When substitutional Hf on the Ca site (Hf_Ca) (next to 3 Ba, 1 Ca and 4 Sr) in rhombohedral Ba2 Ca3 Sr2 (R-3m) (1/12 substitution) is calculated with r2SCAN+D3(BJ)-ATM, the density of states within about 0.4 eV of the Fermi level is 1.399 states/eV per atom. When the (101) surface of IrNi5Zn4 (P4/mmm) (5.2 Å film) is calculated with LDA (remark: doubtful: the cells may differ in a second way, such as a distortion that only some of them made, so their differences needn't come from the stated change), the work function is 4.27 eV.